formula  case  theory  remark  scatter (1σ) of the core-level In 3d binding-energy shift (over 4 sites where that is In) [eV]
amorphous In-Zn oxide (In:Zn = 1:2)  nearest metal to an H on metal at interstitial H (charge -1)  HSE06 ΔSCF on r2SCAN geometries  not checked against measurements; a learned potential made the glass; most sites probably have a lower form  0.20